Computed values

At the HISS + one-dimensional multiphonon theory with HSE06 coupling level, Y-site Cu in cubic O3Y2 [No. 206] (Y site surrounded by 6 O atoms averaging 2.28 Å away, m_tot(q = +2) = 2 μB, m_tot(q = +1) = 1 μB) (remark: the same atoms are lower as another defect; the host also self-traps holes; such values missed their lab check badly, and real capture can be far faster) shows a direct multiphonon capture cross-section at 300 K (hole capture at charge +1) of 2.1e-19 cm². According to ωB97M-V/SMD//B3LYP-D4, F⁻-induced Si–O bond scission in the SiO2 model cluster Si(OSiH3)3-OH in water (extra explicit waters: 3, etchant: 1 M, mechanism: associative) (remark: this method missed its lab check) has an electronic energy of the product complex relative to the separated reactants of 16.0 kJ/mol. At the hybrid DFT (HSE06) level, Zr-site Pt in m-O2Zr (charge +2, spin 1, about C1 symmetry, nucleus: O with 1 Pt at 1.96 Å and 2 Zr at 2.36 to 2.42 Å, with the most spin) (remark: a lower, rearranged state exists) shows a net p spin on the atom (in its PAW sphere) of 0.629 electrons. According to r2SCAN+rVV10//rev-vdW-DF2, N(CH3)2 on the Mo/Si-terminated (110) surface of tetragonal MoSi2 (remark: the same calculation in rev-vdW-DF2 missed its lab check) has a formation energy (against CH4(g), NH3(g) and H2(g)) of 1.37 eV. At the hybrid DFT (HSE06) level, Sr on Al's site in Ga7AlAs8 [F-43m] (an ordered alloy) (remark: this charge state isn't settled) shows a distance from the Sr atom to its nearest neighbour, As (charge +1) of 2.82 Å and a displacement of the Sr atom from the lattice site (charge +1) of 1.04 Å. According to rev-vdW-DF2, the reaction BF2* → BF* + F* on Pt(111) (remark: not checked against measurements) has a reaction energy (each species adsorbed separately) of 1.10 eV. According to DFT (r2SCAN), Si on Hf's site next to Sr on Hf's site in HfO2 [Pca21] (charge -2, C1 symmetry, atom: the defect's Si, with 4 O as neighbours) has a single-atom (Einstein) wavenumber (stiffest axis, with all other atoms held) of 624 cm-1, a single-atom (Einstein) wavenumber (middle axis, with all other atoms held) of 569 cm-1 and a single-atom (Einstein) wavenumber (softest axis, with all other atoms held) of 527 cm-1. At the rev-vdW-DF2 level, TiBr4 adsorbed on Al-terminated γ-TiAl(110) precovered with 6.6 C2H5 per nm² (slab cell with a surface area of 1.37 nm²) (remark: this method missed its lab check on clean surfaces; the surface itself rearranges; the program warned about an electronic state; may include a further rebuilding of the surface) shows an adsorption energy (negative if bound) of -0.59 eV. According to r2SCAN on HSE06 geometries, Mg on In's site next to N on O's site in bixbyite In2O3 [Ia-3] (charge +2, spin 1, on the In site with 6 O at a mean 2.19 Å, about C1 symmetry, nucleus: Mg with 5 O at 1.99 to 2.16 Å and 1 N at 2.33 Å, part of the defect, 2.33 Å from the atom with the most spin) has a quadrupole coupling eQVzz/h of ²⁵Mg of 18.4 MHz and a net spin on the atom (in its Voronoi cell) of 0.007 electrons. At the LAK on r2SCAN geometries level, an O atom (bonded to 2 Ga and 2 Zn; 3.90 Å from the defect) at an O vacancy holding two H (charge +2; as one H on metal and a hydroxyl; the missing O was bonded to 2 Ga and 1 Zn; nearest metals Ga at 1.9 Å, Ga at 1.9 Å, Ga at 2.9 Å, Zn at 3.0 Å and Zn at 3.3 Å) in gallium zinc oxide (amorphous, 1 Ga per 2 Zn) (remark: such values missed their lab check; a learned potential made the glass) shows a quadrupole coupling C_Q of ¹⁷O of 3.38 MHz. According to HSE06 on r2SCAN geometries, a Ga atom (bonded to 4 O; 3.78 Å from the defect) at interstitial H (charge -1; as a hydroxyl; nearest metals Ga at 2.5 Å, Ga at 2.6 Å, In at 2.9 Å, In at 3.1 Å and Ga at 3.3 Å) in indium gallium oxide (amorphous, 1 In per 2 Ga) (remark: such values missed their lab check; a learned potential made the glass; it may ionize in a larger cell; metals trap two of the electrons, and in HSE06 such forms are almost never as stable as charge +1) has a quadrupole coupling C_Q of ⁷¹Ga of -20.7 MHz. According to DFT (r2SCAN), an O atom (neighbours Ga at 1.89 Å (which has 4 O), In at 2.17 Å (6 O), In at 2.20 Å (6 O), In at 2.29 Å (5 O)) in amorphous InGaZnO_x (In/Ga/Zn molar ratio 3/1/1) (pristine structure from quench run 6) (remark: not checked against measurements; a learned potential made the glass) has an initial-state O 1s binding-energy shift (relative to its element's mean in the defect-free film) of -0.05 eV.